DFT results

formula  symmetry  system  theory  result
Zr₃Ta₂C₅  R3̄m  -  DFT (r2SCAN)  formation energy per atom -0.92 eV atom⁻¹
SrRh4Ge6  P-6m2  wavelength: 633, thickness: 10  DFT (PBEsol)  smallest principal value of ħω_p 2.10 eV; reflectance at 633 nm 56 %; plasmonic figure of merit −ε′/ε″ at 633 nm 0.11; CIELAB L* 76; a* (+ red, − green) 7; color coordinate b* 6
Sc3SnN  Pm-3m  -  DFT (PBEsol)  cell volume per atom 17.1 A^3/atom
NaSbTe2  R-3m  temperature: 600, carriers: holes, doping: 19  derived from strained cells' stresses (r²SCAN+rVV10)  longitudinal sound velocity 3.4 km s⁻¹
NaInCl2  R-3m  -  r²SCAN+rVV10  mass density 3.34 g/cm^3; decomposition energy ΔEd (compound minus competing phases) 60 meV per atom; E_coh 3.12 eV atom⁻¹
Rb₃TaO₄  Cm  -  r²SCAN+rVV10  net magnetic moment μ 0.00 μB per atom
CsIO₃  R3m  gap: HSE06, wavelength: 589, thickness: 500  r²SCAN+rVV10 with independent particles and HSE06's gap, where absorption reaches 1 per μm  absorption onset (α = 1 μm⁻¹) 4.12 eV
LaZn₅  P6/mmm  -  DFT (r2SCAN)  r2SCAN electron-phonon resistivity at 300 K in the lowest-resistivity direction 22.21 micro-ohm cm; resistivity anisotropy ρ_max/ρ_min (r2SCAN) 1.75; r2SCAN electron-phonon resistivity at 77 K in the Ziman approximation 6.13 micro-ohm cm; temperature coefficient of the phonon-limited resistivity at 300 K in r2SCAN 0.35 % per K; electron transport lifetime τtr at 300 K (Drude model, r2SCAN) 8.5 fs; unscreened plasma frequency ωp from the r²SCAN functional 4.32 eV